Computed values

When a parallel bilayer of MoSi2N4 sliding from AbBcBbA BcCaCcB to AbBcBbA CaAbAaC stacking (at +4% biaxial strain, sites lettered from the bottom, anions in capitals) is calculated with rev-vdW-DF2 (remark: not checked against measurements), the Frenkel-Kontorova shear soliton energy is 1.650 eV/nm, the tensile domain wall energy (Frenkel-Kontorova model) is 2.633 eV/nm and the tensile domain wall width (Frenkel-Kontorova model) is 9.89 nm.

When a bilayer of GaSe-type GaInS2 (S-Ga-In-S from the bottom) on GaSe-type GaInS2 (S-In-Ga-S from the bottom) sliding from AbbA BccB to AbbA CaaC stacking (sites lettered from the bottom, anions in capitals) is calculated with rev-vdW-DF2 (remark: not checked against measurements), the Frenkel-Kontorova shear soliton energy is 0.685 eV/nm, the tensile domain wall energy (Frenkel-Kontorova model) is 1.125 eV/nm and the tensile domain wall width (Frenkel-Kontorova model) is 5.94 nm.